Calculations on the aqueous half-reaction [SbCl2(OH)4]⁻ + 2 H⁺ + 2 e⁻ ⇌ [SbCl2(OH)2]⁻ + 2 H2O with LC-ωPBE-D3(BJ)/SMD//B3LYP-D4 with no outer waters (remark: the same calculation in ωB97M-V/SMD missed its lab check; the method's mean absolute error on like measurements is 0.44 V) yield a standard electrode potential vs SHE of 0.67 V.
With r²SCAN-D4/SMD//B3LYP-D4 with no outer waters, we obtain for the aqueous half-reaction [MoOF4(OH)]²⁻ + H⁺ + e⁻ ⇌ [MoF4(OH)2]²⁻ (remark: the same calculation in ωB97M-V/SMD missed its lab check; the method's mean absolute error on like measurements is 0.26 V) a standard electrode potential vs SHE of -0.60 V.